DFT results

Within r2SCAN+rVV10//rev-vdW-DF2, the splitting of surface-bound SiH3Cl into adsorbed SiH2Cl and one hydrogen adatom on the silicon-terminated (111) face of CoSi2 precovered with 5.4 cobalt atoms per square nanometer (A = 1.12 nm²) (remark: the same calculation in rev-vdW-DF2 missed its lab check on clean surfaces' barriers; may include the slab's own magnetism; an adsorbed state may be short-lived; it may split as it lands; DFT didn't follow the whole path) is found to have an activation energy from the adsorbed reactant of 0.01 eV.

a 6-layer stack of BN in Ab Bc Ab Ca Ab Bc stacking (bottom-up stacking notation, uppercase anions) was studied in r2SCAN+rVV10 (remark: not checked against measurements), where its layer-projected weight of the valence band maximum (VBM) on layer 6 from the bottom equals 0.00 %, its conduction band minimum at M relative to the top vacuum level equals -1.111 eV, its layer 1 character of the conduction-band minimum (bottom layer = 1) equals 5 %, its layer 2 character of the conduction-band minimum (bottom layer = 1) equals 34 %, its layer 3 character of the conduction-band minimum (bottom layer = 1) equals 23 % and its layer 4 character of the conduction-band minimum (bottom layer = 1) equals 18 %.

Within rev-vdW-DF2, Hf(N(CH3)2)4 adsorbed on Si-terminated HfSi(210) (axes b < c < a) is found to have a nearest surface Si distance from adsorbate Hf of 2.87 Å, a nearest-neighbor distance from adsorbate Hf to surface Hf of 3.44 Å, a nearest surface Hf distance from adsorbate N of 2.30 Å, a nearest surface Hf distance from adsorbate C of 2.85 Å, a nearest surface Hf distance from adsorbate H of 2.34 Å and a longest Hf–N bond in the adsorbed species of 2.34 Å.

Within HSE06-D3(BJ)//r2SCAN+rVV10, the etch step (*Si)2(*SiF)SiF + F2(g) → (*Si)(*SiF)SiF2 + *SiF (F2 breaking the Si-Si back bond; doped with P; P in place of a subsurface Si, two bonds from the site) on Si(100)-(2×1):F with one F per dimer atom (in-plane cell area of 1.18 nm²) (remark: a state is metallic, and so sensitive to the k-mesh; its electronic state is in doubt; its k-points omit Γ, so the gap may be too wide) is found to have a calculated band gap of the thin slab before the reaction step, including surface states of 0.00 eV.